formula & space group & case & method & remark & result \\
\hline
rutile (titanium dioxide) & - & platinum dopant on a titanium site, charge +2, spin 1, about C1 symmetry, nucleus: O with 3 Ti at 1.92 to 1.99 Å, 2.77 Å from the atom with the most spin, mean of 2 alike & r2SCAN on HSE06 geometries & the sign means little, as η is near 1 & eQV_zz/h at the ¹⁷O nucleus 1.11 MHz \\
alpha-alumina & - & platinum dopant on an aluminum site, charge 0, spin 1/2, about C1 symmetry, nucleus: O with 3 Al at 1.87 to 2.04 Å and 1 Pt at 2.03 Å, 2.03 Å from the atom with the most spin & r2SCAN on HSE06 geometries & - & eQV_zz/h at the ¹⁷O nucleus -4.29 MHz; Voronoi atomic spin population ρ 0.016 electrons \\
monoclinic ZrO2 & P21/c & Ga on Zr's site, charge +2, spin 3/2, about C1 symmetry, nucleus: O with 3 Zr at 2.09 to 2.17 Å and 1 O at 2.30 Å, 5.15 Å from the atom with the most spin & r2SCAN on HSE06 geometries & a lower, rearranged state exists & eQV_zz/h at the ¹⁷O nucleus -4.66 MHz; Voronoi atomic spin population ρ 0.311 electrons \\
monoclinic HfO2 & P21/c & Nb on Hf's site, charge 0, spin 1/2, about C1 symmetry, nucleus: O with 1 Nb at 2.16 Å and 3 Hf at 2.16 to 2.26 Å, 2.16 Å from the atom with the most spin & r2SCAN on HSE06 geometries & - & eQV_zz/h at the ¹⁷O nucleus -1.02 MHz; Voronoi atomic spin population ρ 0.032 electrons \\
hexagonal lanthanum oxide & - & vacancy-zirconium pair (V_O–Zr_La), charge +2, spin 1/2, on the O site with 4 La at a mean 2.39 Å, about C3v symmetry, nucleus: O with 1 Zr at 2.14 Å and 3 La at 2.40 to 2.49 Å, 2.4 Å from the atom with the most spin, mean of 3 alike & r2SCAN on HSE06 geometries & - & eQV_zz/h at the ¹⁷O nucleus -0.74 MHz; Voronoi atomic spin population ρ 0.039 electrons \\
wurtzite ZnO & P63mc & Mo on Zn's site, charge +2, spin 1, about C3v symmetry, nucleus: O with 4 Zn at 1.92 to 1.99 Å, 4.35 Å from the atom with the most spin, mean of 6 alike & r2SCAN on HSE06 geometries & - & eQV_zz/h at the ¹⁷O nucleus -0.55 MHz; Voronoi atomic spin population ρ 0.002 electrons \\
rutile GeO2 & P42/mnm & Zn on Ge's site, charge 0, spin 1, about Cs symmetry, nucleus: O with 3 Ge at 1.89 to 1.90 Å, 2.63 Å from the atom with the most spin, mean of 2 alike & r2SCAN on HSE06 geometries & - & eQV_zz/h at the ¹⁷O nucleus 6.97 MHz; Voronoi atomic spin population ρ 0.038 electrons \\
rutile tin dioxide & P4_2/mnm, #136 & mercury dopant on a tin site, charge +1, spin 1/2, about C2h symmetry, nucleus: O with 1 Hg at 2.05 Å and 2 Sn at 2.09 to 2.13 Å, 2.65 Å from the atom with the most spin, mean of 2 alike & PBEsol on HSE06 geometries & the sign means little, as η is near 1 & eQV_zz/h at the ¹⁷O nucleus -9.82 MHz \\
beta-gallium oxide & - & magnesium-aluminum pair (Mg_Ga–Al_Ga), charge +1, spin 1, on the Ga site with 6 O at a mean 2.00 Å and the Ga site with 6 O at a mean 2.00 Å, about C1 symmetry, nucleus: O with 2 Ga at 1.86 to 1.87 Å and 1 Al at 1.88 Å, 5.12 Å from the atom with the most spin & r2SCAN on HSE06 geometries & - & eQV_zz/h at the ¹⁷O nucleus 5.14 MHz; Voronoi atomic spin population ρ 0.085 electrons \\
HZO & Pc, #7 & tungsten-magnesium pair (W_Hf–Mg_Hf), polar orthorhombic phase, Hf and Zr in alternate (001) planes, charge -1, spin 1/2, about C1 symmetry, nucleus: O with 1 W at 1.92 Å and 2 Zr at 2.11 to 2.19 Å, 1.92 Å from the atom with the most spin & HSE06 hybrid DFT & the sign means little, as η is near 1 & eQV_zz/h at the ¹⁷O nucleus 2.44 MHz; quadrupole asymmetry parameter 0.96 \\
bixbyite indium oxide & - & technetium dopant on an indium site, charge +3, spin 1/2, on the In site with 6 O at a mean 2.19 Å, about C2 symmetry, nucleus: O with 1 Tc at 1.78 Å and 1 In at 2.40 Å, 1.78 Å from the atom with the most spin, mean of 2 alike & DD-PBE0 on HSE06 geometries & the sign means little, as η is near 1 & eQV_zz/h at the ¹⁷O nucleus -3.43 MHz \\
cubic yttrium oxide & - & hydrogen-zirconium pair (H_i–Zr_Y), charge -1, spin 1/2, on the Y site with 6 O at a mean 2.28 Å, about C1 symmetry, nucleus: O with 4 Y at 2.24 to 2.31 Å, 4.08 Å from the atom with the most spin & r2SCAN on HSE06 geometries & - & eQV_zz/h at the ¹⁷O nucleus -0.88 MHz; Voronoi atomic spin population ρ 0.041 electrons \\